Within r2SCAN meta-GGA, YPtZn (space group No. 62) is found to have a net moment of 0.00 μB/atom.
Within r2SCAN meta-GGA, ZrTiSb2 (space group No. 4) is found to have a net moment of 0.00 μB/atom.
Ca2Zr3S8 (space group R-3m) was studied in DFT (PBEsol), where its net moment equals 0.00 μB/atom.
SmIrSi3 (space group I4mm) was studied in r2SCAN meta-GGA (remark: 4f moments left out), where its net moment equals 0.00 μB/atom.